Computed values

| Formula | Symmetry | System | Method | WF [eV] |
|---|---|---|---|---|
| GdPd5 | #65 | (131) surface | DFT (r2SCAN) | 4.31 |